Computed values

crystal, system, functional, remark, EA [eV]
Cl6 Si1 Zn1, sheet, HSE06@PBE, -, 3.18
SrBi2Se4, sheet, HSE06+D3(BJ), -, 4.75
Mo1 Te4 W1, sheet, PBEsol, -, 3.66
Ga3 S1 Se2, "sheet, +1.5% in-plane biaxial strain", PBE, -, 4.25
InBCO, sheet, PBEsol, doubtful, 6.56
Ga2 S1 Se1, "sheet, +1.5% in-plane biaxial strain", MS2, doubtful, 3.66
Mo1 S4 W1, sheet, r2SCAN, -, 5.84
Hf1 S8 Sn3, "sheet, -1% in-plane biaxial strain", PBE, -, 5.84